Simulation summary

Within r2SCAN-L, the Vac_S^× defect (next to 3 Mo) in NbMo3S3Se5 in Cm (cell size N_atoms = 24) is found to have a density of states within about 0.4 eV of the Fermi level of 0.391 states/eV per atom.
Y6Zn5Al in Cmmm was studied in PET-OMAD-S (machine-learned potential), where its volume equals 22.0 Å³ per atom.
Within DFT (r2SCAN), the Vac_Nb^× defect (site 2 of 2) in Ta10Nb3 in P-1 (cell size N_atoms = 26) is found to have a mean outward shift of the defect site's first shell of neighbours of -0.126 Å and a largest shift of a host atom of 0.160 Å.
Within r2SCAN+SOC, the (11-20) surface of ZrAuIn in P63mc (9.1 Å film) (remark: doubtful: it includes the strain energy of another functional's geometry) is found to have a surface energy of 1.64 J/m².
Within DFT-PBEsol, Na2CdTiO4(100) surface in I-4 (d_slab = 10.2 Å) is found to have an electron affinity of 3.61 eV.
Within rVV10, a sheet of MoO2Cl2 in Cc (2 layers) is found to have an electron affinity of 6.04 eV.
The Al_Hg defect in Cd2Hg2SeTe3 in P-4m2 (doped with 12.5% aluminum) was studied in hybrid DFT (HSE06), where its calculated widest gap near the Fermi level equals 0.542 eV and its calculated gap between filled and empty levels equals 0.000 eV.
Within DFT-PBEsol, a (001) surface slab of NiHfAs2 (roughly 13 angstroms thick, using the ordered phase's crystallographic axes) is found to have a density of states within about 0.2 eV of the Fermi level of 0.584 states/eV per atom.
Within DFT-PBEsol, Hf2ZrIn4 in P4/mbm is found to have a formation energy of -0.11 eV per atom.
CoCu3Al(110) surface in I4mm (d_slab = 3.8 Å) was studied in hybrid DFT (HSE06), where its density of states within about 0.2 eV of the Fermi level equals 0.278 states/eV per atom and its spin polarisation near the Fermi level equals 4.74 %.
The P_Se defect in Cd2HgS2Se in Imm2 (sublattice concentration 1/5) was studied in hybrid DFT (HSE06) (remark: doubtful: it includes the strain energy of another functional's geometry), where its substitution energy equals 2.27 eV.
Ir6Cu6Al11Ga in P1 (close dopant pair) was studied in SOGGA, where its density of states within about 0.4 eV of the Fermi level equals 0.096 states/eV per atom.
Y2ScTe2 in P4/mbm was studied in r2SCAN+SOC, where its density of states within about 0.2 eV of the Fermi level equals 0.812 states/eV per atom.
The (100) surface of Hf4TiC5 in I4/m (10.8 Å film) was studied in hybrid DFT (HSE06), where its calculated band gap equals 0.00 eV.
Within DFT (r2SCAN), a (100) surface slab of La2Pd2Ge (film thickness ~11 Å, plane indexed on the ordered lattice, Y replacing the outermost La atoms) is found to have a density of states within about 0.2 eV of the Fermi level of 0.578 states/eV per atom.
Within DFT-PBEsol, In4GaPAs4(010) surface in Cm (d_slab = 6.3 Å) is found to have an ionization energy of 5.00 eV.